Calculated properties

Task: estimate the r²SCAN+U+rVV10 result for Tl2PbMnCl6 (P-1).
Answer: effective mass of electrons at an angle of 27° to [101̄] 0.68 mₑ, effective electron mass at 11° to the ab-plane normal 0.83 mₑ and effective electron mass along a direction 6° from [010] 1.6 mₑ

Q: What does r²SCAN+U give for monoclinic Sr₂FeAuO₆ (C2/m)?
A: The effective mass of electrons at an angle of 5° to the normal of the (100) plane is 0.54 mₑ, the electron effective mass along the b axis is 0.67 mₑ and the m_e* (5° from [001]) is 0.72 mₑ.

Task: estimate the r²SCAN+rVV10 result for tetragonal Ra₂HfSe₄ (I4/mmm).
Answer: electron effective mass in the ab plane 0.17 mₑ

Q: What does DFT-r2SCAN give for monoclinic SrY₂Si₃O₁₀ (P2₁/m)?
A: The effective mass m_n* for electrons 14° away from the a axis is 0.48 mₑ, the electron effective mass along the b axis is 0.49 mₑ and the effective electron mass at 14° to the ab-plane normal is 0.51 mₑ.